Calculated properties

Calculations on the reaction O-H* + GeH4 → O-GeH3* + H2 (first ligand exchange) on α-cristobalite SiO2(101) with 4.9 single silanols per nm² (1.63 nm² cell) with RPBE//r2SCAN+rVV10 (remark: r2SCAN+rVV10 missed its lab check on barriers) yield a reaction barrier with respect to the adsorbed initial state of 2.10 eV, an E(TS) − E(separated reactants) of 2.21 eV, a transition-state energy relative to the adsorbed products of 2.11 eV and an overall ΔE‡ including the desorption step (greatest rise from any state to any that follows it) of 2.21 eV.